Crystal	Symmetry	System	Theory	Remark	Result	experiment
C26H8Br2F14N2O4	No. 2	at a pressure of 1 GPa	r2SCAN+D3(BJ)	doubtful	hole mass (harmonic mean over directions) 4.796 m_e	-
La-Ni-In compound LaNi4In	No. 65	-	PBEsol	-	calculated band gap 0.00 eV	-
barium strontium titanium oxide (BaSr2Ti3O9)	No. 123	-	MACE-MPA-0 (machine-learned potential)	-	volume 12.5 Å³/atom	-
B2O3-I	-	starting from the P3121 structure	TPSS	-	calculated band gap 6.73 eV	band gap = 9.0 eV (α, hexagonal)